{"compound": "InS", "space_group": "#166", "system": "2D slab, 3 layers", "method": "r2SCAN+D3(BJ)", "electron affinity [eV]": 4.7}
{"compound": "ScAsTe(100) slab", "space_group": "#129", "system": "5.8 Å film", "method": "r2SCAN meta-GGA", "surface energy [J/m²]": 1.0}